Computed values

Task: estimate the HISS result for a neutral niobium vacancy defect in AlCoNbNi (space group F-43m) (32-atom supercell).
Answer: near-Fermi-level density of states (DOS, window half-width ≈ 0.4 eV) 0.249 states/eV per atom, spin polarisation near the Fermi level -6.46 %, net spin magnetization integrated over the cell 16.37 Bohr magnetons and max. atomic spin moment m_s 1.731 Bohr magnetons